Calculated properties

When UIn2Br4Cl2 (space group C2/m, no. 12) is calculated with r2SCAN+U, the mean Bader basin volume (In) is 35.5 Å³, the mean Bader basin volume (U) is 19.7 Å³, the mean Bader basin volume (Br) is 39.5 Å³ and the mean Bader basin volume (Cl) is 33.8 Å³.
When ZnPdCe (space group Pnma, no. 62) is calculated with DFT (r2SCAN), the resistivity times mean free path along worst axis is 25.8 ×10⁻¹⁶ Ω m² and the spin polarisation of current is -13 %.